orthorhombic LuPt2Si (space group Pnma), r2SCAN-relaxed structure, c < b < a; DFT-HSE06; Sharvin conductance per unit area through the (001) plane 0.367 ×10¹⁵ S/m²; Sharvin conductance per unit area through the (100) plane 0.233 ×10¹⁵ S/m²; Sharvin conductance per unit area through the (010) plane 0.391 ×10¹⁵ S/m²; Sharvin conductance per unit area through the (110) plane 0.309 ×10¹⁵ S/m²; Sharvin conductance per unit area through the (101) plane 0.323 ×10¹⁵ S/m²; Sharvin conductance per unit area through the (011) plane 0.344 ×10¹⁵ S/m²
orthorhombic NbRh (space group Pmma); r2SCAN+SOC (remark: not checked against measurements; the lattice has imaginary phonons at 295 K in one or more functionals); Sharvin conductance per unit area through the (111) plane 1.02 ×10¹⁵ S/m²; orientation-averaged ballistic conductance per unit area 0.913 ×10¹⁵ S/m²
moncheite (PtTe2), structure optimized with r2SCAN; LAK (remark: without dispersion, so weakly bound layers or chains may lie too far apart); Sharvin conductance per unit area through the (0001) plane 0.313 ×10¹⁵ S/m²; Sharvin conductance per unit area through the (10-10) plane 0.281 ×10¹⁵ S/m²; Sharvin conductance per unit area through the (11-20) plane 0.284 ×10¹⁵ S/m²; Sharvin conductance per unit area through the (10-11) plane 0.287 ×10¹⁵ S/m²
orthorhombic LiLaGe2 (space group Pnma), DFT-r2SCAN optimised structure, b0 < a0 < c0; DFT-HSE06; Sharvin conductance per unit area through the (001) plane 0.118 ×10¹⁵ S/m²; Sharvin conductance per unit area through the (100) plane 0.140 ×10¹⁵ S/m²; Sharvin conductance per unit area through the (010) plane 0.199 ×10¹⁵ S/m²; Sharvin conductance per unit area through the (110) plane 0.192 ×10¹⁵ S/m²; Sharvin conductance per unit area through the (101) plane 0.131 ×10¹⁵ S/m²; Sharvin conductance per unit area through the (011) plane 0.192 ×10¹⁵ S/m²